Formula	Symmetry	Theory	Permittivity at 633 nm (ε1)	Permittivity at 633 nm (ε2)
Ca3CuGa3	C2/m, no. 12	r²SCAN	-7.3	16
Lu7Ni2Te2	Imm2	r²SCAN	1.7	14
CaCu6O8	Fm-3m, no. 225	r²SCAN	2.0	4.8
Sc2GeSe	R-3m, no. 166	r²SCAN	3.9	14
YbRuRhGe2	I-4m2, no. 119	r²SCAN	2.2	17
antiperovskite Co3GaN	-	r²SCAN	2.8	19
TaNbGaB	P-3m1, no. 164	r²SCAN	6.5	18
Pd2CuBi	P4/mmm, no. 123	r²SCAN	-9.8	21
Mg15Sb	P-6m2	r²SCAN	-31	16
Hf2NbRh	P4/mmm, no. 123	r²SCAN	-7.0	18
CaLa2Ga6	P6/mmm	r²SCAN	1.3	14
Hf6AgAs2	P-62m, no. 189	r²SCAN	1.8	22
Sc5Ni4In	P4/mmm, no. 123	r²SCAN	1.3	8.4
Ba5MgIn4	P4/mmm, no. 123	r²SCAN	-8.7	14
MnAuZn	P-62m	r²SCAN	-14	18
Ta3Rh	Pm-3n, no. 223	r²SCAN	0.05	41